DFT results

compound; functional; remark; C-N bond length in the transition state (breaking bond) [angstrom]; absolute value of the transition-state imaginary frequency, frozen slab [cm-1]; net Bader charge on the adsorbate in the activated complex [e]; zero-point energy correction to the forward activation energy [eV]
CH₃N(CH)N* → CH₃NN* + CH* on Pt(111); rev-vdW-DF2; -; 2.03; 449; -0.13; -0.10
the reaction CH3CH(CH3)NCHCH* → CH3CH(CH3)N* + C2H2* on Ni/Si-terminated NiSi(111); rev-vdW-DF2; the surface itself rearranges; 2.05; 283; -2.48; -0.10
the reaction CH2NCH2* → CH2N* + CH2* on Si-terminated PtSi(011) (axes b < a < c); rev-vdW-DF2; -; 2.25; 299; -1.19; -0.12
CH₃CH(CH₃)NCH(O)CHNCH(CH₃)CH₃* → CH₃CH(CH₃)NCHCHO* + CH₃CH(CH₃)N* on Ni(111); rev-vdW-DF2; -; 2.07; 312; -1.12; -0.11